Compound; Symmetry; System; Method; Remark; S (300 K, doping 1e+18 cm⁻³) [μV/K]; S (300 K, doping 1e+19 cm⁻³) [μV/K]; S (300 K, doping 1e+20 cm⁻³) [μV/K]; S (300 K, doping 1e+21 cm⁻³) [μV/K]
CaCu4P2; P42/mnm; holes; r²SCAN + spin-orbit coupling; The undoped crystal's own electrons and holes change the coefficient by 10 μV/K or more up to 10²¹ per cm³ at 300 K, up to 10²¹ at 600 K and up to 10²¹ at 900 K, and the second set's often at heavier doping and lower temperature too. Those values, of which some even have their sign reversed, hang on the overlap, and on giving electrons and holes the same relaxation time. r2SCAN can close a real gap; -5; -5; -5; -5